DFT results

1. orthorhombic TiW3 in Immm, No. 71, (0 1 0) slab, film 8.9 angstroms in thickness: r2SCAN meta-GGA work function 4.8 eV
2. FePt3Cu2 in Cmmm, (010) surface, 17.5 Å film: HSE06 hybrid DFT work function 4.9 eV
3. Pt2Cu, (001) film, about 11 Å thick, with Al for the outermost Pt: DFT-LDA work function 4.7 eV
4. LaNiCuSi2, (100)-cut slab, thickness: approx. 8 Å, indexing: ordered cell: HSE06 hybrid DFT work function 3.9 eV
5. Ir2Co2NiAl5 in P2/m, (110) surface, 10.6 Å film: optB86b-vdW work function 4.6 eV
6. Pd5AuIn6 in P2/m, (001) surface, 20.9 Å film: r2SCAN meta-GGA work function 4.5 eV
7. hexagonal ZrTaAlC in P63mc, No. 186, (10-10) slab, film 5.5 angstroms in thickness: HSE12s work function 4.3 eV
8. Co2Pt2NiAl in P4mm, (110) surface, 7.6 Å film: GGA-PBEsol work function 5.1 eV